Q: What does a mean-field microkinetic model on r²SCAN+rVV10//rev-vdW-DF2 (worse than guessing on published processes) give for the Ir(C2H4)2(acac)/Zn(C2H5)2 thermal ALD process for Ir on Ir(111) (doses: 10 Pa for 2 s then 100 Pa for 10 s, with 5 s purges, acac: acetylacetonate) (remark: this model missed its lab check; the model has no sink for the precursor's carbon, so any that stays limits growth; no growth of Ir, with solid C favoured; that may be false, as this functional puts deposition too far uphill; not yet steady)?
A: The net growth per cycle (GPC) of Ir at 100 °C is 0.00 atoms/nm².